DFT results

- ordered Ba0.75Ca0.25B6 [No. 123]: r²SCAN Im ε_inter at ħω = 3 eV 5.7, Im ε_inter at ħω = 5 eV 7.7
- La2HfPt3Ge4 [No. 115]: r²SCAN Im ε_inter at ħω = 0.5 eV 40, Im ε_inter at ħω = 0.75 eV 25, Im ε_inter at ħω = 1 eV 24, Im ε_inter at ħω = 1.25 eV 22, Im ε_inter at ħω = 1.5 eV 19, Im ε_inter at ħω = 2 eV 18